[rev-vdW-DF2] tetragonal W₂Ir₃Zn (P4/mmm), Cd_Zn defect, 1 of 4 replaced (remark: doubtful: it includes the strain energy of another functional's geometry): substitution energy E_sub = 0.97 eV
[rVV10] monoclinic As₂O₃ (P2₁), freestanding sheet, 1 layer thick: theoretical min. direct gap = 3.763 eV [lab value: bulk As2O3 (monoclinic, P21/c): band gap 4.0 eV]
[LDA] tetragonal Hf₂WSi₂ (P4/mbm): DOS within ~0.4 eV of EF = 0.347 states/eV per atom
[PET-OMat-S (machine-learned potential)] monoclinic ordered In₀.₆Al₀.₄P₀.₆Sb₀.₄ (Cm): atomic volume = 27.8 Å³/atom
[PBEsol] Pd3NiSb8 (R-3): DOS within ~0.4 eV of EF = 0.382 states/eV per atom, isotropic shear modulus μ (Hill approximation) = 36.44 GPa, Young's modulus E in the Hill approximation = 97.06 GPa, single-crystal elastic constant C11 = 141.1 GPa, single-crystal elastic constant C12 = 72.32 GPa, single-crystal elastic constant C13 = 75.42 GPa
[SOGGA] FeNb2S6 (C2/m), sheet, 1 layer: magnetization M = 0.23 μB per atom
[PBEsol] monoclinic Pd₆CuIn₅ (C2/m), Va_In⁰ defect (site 1 of 3), calculated in a cell of 24 atoms: DOS within ~0.4 eV of EF = 0.394 states/eV per atom
[PET-OMat-S (machine-learned potential)] monoclinic La₂GaN₃ (C2/c): enthalpy of formation = -1.11 eV per atom
[TASK] HfNH (F-43m), (110) surface, 7.0 Å film: E_vac − E_VBM = 4.28 eV
[r2SCAN] cubic Mn₇Fe₉ (Pm3̄m): DOS within ~0.4 eV of EF = 1.030 states/eV per atom, spin polarization near EF = 39.33 %, maximum atom-resolved spin moment = 2.498 μB
[HISS] hexagonal LuTeH (P6̄m2), (112̄0) surface plane, 3.9 Å thick layer: theoretical min. direct gap = 1.891 eV
[rMS-RPBEl] cubic TaMn₄Rh (F4̄3m) (remark: doubtful: the average over energy may be far from the value at the Fermi level itself, and can even change the other way): DOS within ~0.4 eV of EF = 1.250 states/eV per atom
[PET-MAD-S 1.6 (machine-learned potential)] hexagonal HfRh₃Ge₂ (P6₃/mmc), Va_Rh⁰ defect (14-fold site), 36-atom simulation cell, with respect to the elemental phases: defect formation enthalpy ΔHf = 1.63 eV
[PET-OMAD-S (machine-learned potential)] orthorhombic Y₂GaAu (Amm2): atomic volume = 23.0 Å³/atom
[HSE06] orthorhombic SrMg₂O₃ (Immm), (1 0 0) surface plane, 5.0 Å thick layer: surface energy = 1.57 J/m^2
[r2SCAN+SOC] CaLa6Te8 (I4/mmm) (remark: doubtful): DOS within ~0.4 eV of EF = 0.449 states/eV per atom
[r2SCAN+rVV10] triclinic Ta₂Mo₃S₅Se₅ (P1), Bi_Mo defect (next to 4 S and 2 Se), 1 of 6 replaced: a = 3.378 Å, lattice parameter b = 6.587 Å, lattice parameter c = 14.72 Å, average distance from the dopant site to its 6 nearest neighbors = 2.722 Å, relative change in volume per atom = 4.479 %
[HSE06] orthorhombic Ga₂GeO₅ (Cmcm): enthalpy of formation = -1.81 eV per atom
[optPBE-vdW] trigonal Y₃PtAuAgIn₃ (P3), Hᵢ⁰ defect, calculated in a cell of 27 atoms: DOS within ~0.4 eV of EF = 0.394 states/eV per atom
[AK13] monoclinic Rb₂BaCd₂Se₃S (Cm): electron effective mass m* = 0.70 mₑ
[HSE06] monoclinic Ca₂Ge₃O₈ (C2/m), (1 1 0) surface plane, 10.3 Å thick layer: surface energy = 0.89 J/m^2
[vdW-DF2] Ti6Zn5CoN2 (Imma), far pair: DOS within ~0.4 eV of EF = 0.783 states/eV per atom
[vdW-DF2] orthorhombic Ca₅Ge₃H (Fmmm), Bi_Ge defect (9-fold site), 1 of 12 replaced: DOS within ~0.4 eV of EF = 0.483 states/eV per atom
[HSE06] tetragonal W₂Ag₂CuAl₃ (P4mm), Zr_W defect (next to 4 Ag, 4 Al and 4 Cu), 1 of 8 replaced: DOS within ~0.4 eV of EF = 0.431 states/eV per atom